Ba₂CaPbTe₄ (P2/m)
functional: rSCAN
calculated bandgap energy: 2.17 eV

wurtzite BeTe (P6₃mc)
functional: DFT (PBEsol)
Hill-averaged shear modulus GH: 40.51 GPa
E_VRH: 99.25 GPa
c11: 119.0 GPa
c12: 35.64 GPa
c13: 23.45 GPa
c33: 138.5 GPa